Simulation summary

Crystal; Symmetry; System; measured; Theory; Remark; Result
UNiSn2; P4/nmm, tetragonal; -; -; BEEF-vdW; "not the ground state; doubtful"; formation enthalpy -0.21 eV atom⁻¹
NbAu2Zn; Fm-3m, cubic; -; -; LDA; -; calculated energy gap 0.00 eV
MnPt3; P4/mmm; +2.4% biaxial strain in the (001) plane; unstrained MnPt3 (Pm-3m): ordered moment 3.6 μB (for Mn); AM05; -; "mean density of states in a window of roughly ±0.4 eV centred on E_F 0.907 states/eV per atom; maximum site-projected spin moment 3.389 μ_B"
PtLi7; Fm-3m; +3% biaxial strain in the (001) plane, other dimensions held; -; HSE; -; calculated energy gap 0.00 eV
Al2Ti2O7; C2/c, monoclinic; +0.75% uniaxial strain parallel to [001]; -; r²SCAN; -; electron effective mass 2.59 m_0
Na2ZnBr4; Cmmm, orthorhombic; -; -; GLLB-SC; -; electron effective mass 0.50 m_0
CdHg2Zn2Te5; R3m; -; -; MACE-MPA-0+D3(BJ) (machine-learned potential); -; wavenumber of the lowest-lying optical phonon at the Brillouin zone centre (negative if imaginary) 17.37 cm⁻¹
BaCuPS4; I-4, tetragonal; +4.5% biaxial strain parallel to (001); -; PET-OMAD-S (machine-learned potential); -; "ΔE vs. the undeformed cell 16.53 meV per atom; mean in-plane normal stress in the tension-positive convention 2.485 GPa"
Au2CuIn; Fm-3m; -; -; PET-OMAD-S (machine-learned potential); -; cell volume per atom 16.6 Å³/atom
Hf6Al2PN; C2/m, monoclinic; cell parameters taken from Ti6Al2PN; -; GGA-PBEsol; -; mean density of states in a window of roughly ±0.2 eV centred on E_F 0.488 states/eV per atom
CsCuZnSe2; Cmme; -; -; GGA-PBEsol; -; formation enthalpy -0.69 eV atom⁻¹
cesium hexachloroniobate(V); R-3m, rhombohedral; -; -; HSE; -; calculated energy gap 3.33 eV
Ca2Pd3AgGa4; P-4m2, tetragonal; -; -; LDA; doubtful: it includes the strain energy of another functional's geometry; formation enthalpy -0.64 eV atom⁻¹
lanthanum disilicide; I41/amd, tetragonal; cell parameters taken from YSi2; -; LDA; -; mean density of states in a window of roughly ±0.2 eV centred on E_F 0.481 states/eV per atom
TaNbRuCo3; R3m, rhombohedral; +2.4% biaxial strain parallel to (11-20); -; GGA-PBEsol; doubtful; magnetic moment 0.20 μB per atom
Hf3TiS8; -; 2D sheet, in-plane ε_xx = ε_yy = +1.5%; -; HISS; -; calculated energy gap 2.15 eV